## Zn2SnO4 (P4122) with W on 3.12% of the Zn sites (7.7×10²⁰ cm⁻³), periodic array of neutral dopants, site beside 6 O, at the undoped r2SCAN lattice, site symmetry 2, no spin-orbit coupling
r²SCAN results
remark: the same calculation in HSE06 missed its lab check
rise of the absorption edge (undoped host with as many electrons in rigid bands): 0.963 eV
optical effective mass (undoped host with as many electrons in rigid bands): 0.399 m_e
unscreened plasma energy (undoped host with as many electrons in rigid bands): 1.63 eV

## α-cristobalite SiO$_2$(101) surface with 4.9 single silanol groups per nm², N atom (in C8H24N4O3Ta; bonded to 2 C and Ta; accepting an H bond from O; N-C 1.43 to 1.47 Å, N-Ta 2.17 Å; one of 3 alike) of the adsorbed product of the step O-Ta(NMe2)4* + O3 → O-Ta(NMe2)3(NMeCH2-OOOH)* (earlier: Ta(NMe2)5 binds at O-H and loses NMe2 as HNMe2), at a coverage of 0.61/nm²
r²SCAN on r²SCAN+rVV10 geometries results
remark: the product may have lower forms
Bader charge of N (ground state): -1.23 e
Bader charge of N (with the core hole, counting its charge): -1.18 e
adsorbate's gain of Bader electrons with the core hole (which overstates the charge transfer): 0.12
range of the initial-state N 1s shifts over the like atoms (highest less lowest): 0.22 eV

## monoclinic hafnium dioxide (space group P2$_1$/c, #14), nickel at an interstitial site, charge-state-specific ground-state geometry
r²SCAN results
remark: not checked against measurements
transition level above valence band (+1/0): 3.33 eV
pressure coefficient of the transition level's height above the valence band (+1/0): -7 meV/GPa
pressure coefficient of the transition level's depth below the conduction band (+1/0): 12 meV/GPa

## amorphous In-Ga-Zn oxide (In:Ga:Zn = 1:2:1), O atom (bonded to 3 Ga; 3.22 Å from the defect) at interstitial H (charge -1; as H on metal; nearest metals Ga at 1.6 Å, Ga at 2.7 Å, Ga at 2.9 Å, Zn at 3.2 Å and Zn at 3.4 Å)
HSE06 on r²SCAN geometries results
remark: such values missed their lab check; a learned potential made the glass; usually not the lowest form at this charge
quadrupole coupling C_Q of ¹⁷O: 6.03 MHz

## α-Al2O3 (space group R-3c), Si on Al's site next to interstitial H, net spin 0 μB at charge +2 and 1 μB at charge +1
r²SCAN + one-dimensional multiphonon theory with HSE06 coupling results
remark: it has rearranged away from the named sites; one charge is never the lowest (negative U); the pair isn't bound at some charges; one vibration describes it poorly; from an extrapolated curve; other routes probably dominate; such values missed their lab check badly, and real capture can be far faster
direct multiphonon capture cross-section at 300 K (electron capture at charge +2): 6.3e-17 cm²

## iridium(IV) oxide (space group P4$_2$/mnm, #136), substitutional indium impurity at the oxygen site, chemical-potential range limited by precipitation of the pure elements or by vacancies forming spontaneously, without other compounds as competing phases
RPBE on r²SCAN geometries results
remark: not checked against measurements
solution energy (Ir-rich, In from bulk In): 4.61 eV
solution energy (O-rich, In from bulk In): 5.52 eV

## ligand detachment step from Ru(C$_6$H$_6$)(chd)* to chd* + Ru(C$_6$H$_6$)* at the Ru(10$\bar{1}$5) surface, chd: 1,3-cyclohexadiene
harmonic transition-state theory on r²SCAN+rVV10//rev-vdW-DF2 results
remark: the same calculation in rev-vdW-DF2 missed its lab check on barriers; an adsorbate's ring lies on the surface, and has nearly left its metal; the barrier may be too low, as DFT didn't follow the whole path; DFT didn't follow the whole path
log10 of the forward rate constant in s⁻¹ (200 °C): 9.0
log10 of the forward rate constant in s⁻¹ (300 °C): 9.7
log10 of the forward rate constant in s⁻¹ (400 °C): 10.2

## V_C near the interface of SiO$_2$ on the 4H polytype of SiC, (1$\bar{1}$00) face, 1-O, 3-Si bonded site in 4H-SiC, 0.2 Å from interface 1
HSE06 results
remark: one site in one model; the defect moves or rebonds away from this site; its rebonding leaves an atom further out short of a bond
net spin moment (charge state -1): 1 μB
shortest distance across the vacancy, O-Si (charge state -1): 1.69 Å
largest Hirshfeld spin of one atom, on Si (charge state -1): 0.28 μB

## reaction Rh(hfac)(CO)2* → Rh(CO)2* + hfac* on Rh(211) precovered with 4.5 Si per nm², 1.78 nm² cell, hfac: hexafluoroacetylacetonate
optB88-vdW//rev-vdW-DF2 results
remark: the same calculation in rev-vdW-DF2 missed its lab check on clean surfaces' barriers; DFT didn't follow the whole path
activation barrier from the adsorbed reactant: 0.46 eV
energy of the transition state relative to the gas-phase reactant: -2.87 eV